Computed values

- titanium monosilicide (TiSi) (space group Cmmm, #65): WC (remark: without LO-TO splitting) highest-frequency Γ mode without LO–TO splitting 365 cm-1